Computed values

Crystal & Space group & Functional & Result \\
\hline
Rb$_{3}$ReH$_{8}$ & I$\bar{4}$2m & DFT-r2SCAN & mean Bader charge (Rb) 0.81 e; mean Bader charge (Re) 1.01 e; mean Bader charge (H) -0.43 e \\
LaCo3 & Pmmn & DFT-r2SCAN & mean Bader charge (La) 1.38 e; mean Bader charge (Co) -0.46 e \\
C$_{20}$H$_{36}$BrCuN$_{4}$ & I$\bar{4}$m2 & r2SCAN+rVV10 & mean Bader charge (N) -1.52 e; mean Bader charge (H) 0.03 e; mean Bader charge (Cu) 0.74 e; mean Bader charge (C) 0.25 e; mean Bader charge (Br) -0.77 e \\
SrRh$_{2}$GeSi & P4/nmm & DFT-r2SCAN & mean Bader charge (Sr) 1.39 e; mean Bader charge (Rh) -0.94 e; mean Bader charge (Ge) 0.08 e; mean Bader charge (Si) 0.40 e \\
BiI3-type iron trichloride & - & r2SCAN+U+rVV10 & mean Bader charge (Fe) 1.68 e; mean Bader charge (Cl) -0.56 e \\
LaNiCu & C2/m & DFT-r2SCAN & mean Bader charge (La) 1.27 e; mean Bader charge (Ni) -0.75 e; mean Bader charge (Cu) -0.53 e \\
HfFeZn11 & C2/m & DFT-r2SCAN & mean Bader charge (Hf) 1.49 e; mean Bader charge (Fe) -0.08 e; mean Bader charge (Zn) -0.13 e \\
Ba$_{2}$Zn$_{2}$In & Immm & DFT-r2SCAN & mean Bader charge (Ba) 1.09 e; mean Bader charge (Zn) -0.66 e; mean Bader charge (In) -0.87 e \\